C₆H₇NO₃ in P2₁/m, no. 11, under 3 GPa pressure; r²SCAN+rVV10 (remark: doubtful); reciprocal of the direction-averaged inverse hole effective mass 1.967 m_0
As₂S₃ (arsenic trisulfide) in P1̄, no. 2, uniaxial strain ε = +1% along [010]; rev-vdW-DF2; reciprocal of the direction-averaged inverse hole effective mass 1.308 m_0; E_strain 0.115 meV/atom; stress along the uniaxial loading direction (positive for tension) 0.111 GPa
AlB₆As₇ in R3, no. 146; DFT (PBEsol); reciprocal of the direction-averaged inverse hole effective mass 0.236 m_0
In₃Al₂P₃As₂ in Cm, no. 8; r2SCAN meta-GGA; reciprocal of the direction-averaged inverse hole effective mass 0.238 m_0; median optical transition energy 4.556 eV
PdGeS₄ in P2/m, no. 10; r²SCAN+D3(BJ) (remark: doubtful); reciprocal of the direction-averaged inverse hole effective mass 0.714 m_0
TiRuAl2 in F-43m, +2.25% biaxial strain in the (111) plane, other dimensions held; DFT (PBEsol) (remark: doubtful: the gap is so narrow that the bands may be inverted); reciprocal of the direction-averaged inverse hole effective mass 0.636 m_0
BaTl₂Se₂O₈ in R3̄m, no. 166; r²SCAN+rVV10 (remark: doubtful); reciprocal of the direction-averaged inverse hole effective mass 2.851 m_0
In3Al3As4P2 in Cm; DFT (PBEsol); reciprocal of the direction-averaged inverse hole effective mass 0.188 m_0